DFT results

InGaZnO$_4$ quenched into the amorphous state at 3 K ps⁻¹, O atom (neighbours Ga at 1.92 Å (which has 5 O), Zn at 1.97 Å (3 O), In at 2.30 Å (5 O), In at 2.37 Å (6 O); 3.67 Å from the defect) at an O vacancy (charge +2; the missing O was bonded to 1 In, 1 Ga and 1 Zn; nearest metals Zn at 2.3 Å, Zn at 2.8 Å, Ga at 3.0 Å, Ga at 3.0 Å and In at 3.2 Å), convolved with a 1 eV broadening function, energies calibrated on the observed peak of ZnO by r2SCAN with half a core hole (remark: not checked against measurements; a learned potential made the glass) => O K-edge XANES peak height (absolute cross section, peak 1 of 3) 1.61 Mb, absolute height of the 2nd of 3 peaks in the oxygen K-edge absorption spectrum 0.97 Mb, oxygen K-edge X-ray absorption cross section at peak 3 of 3 0.45 Mb